According to DFT (PBEsol), In4GeS3 (space group I4/mmm) (+2% uniaxial strain along [100]) (remark: without LO-TO splitting) has a top optical phonon of 215 cm⁻¹.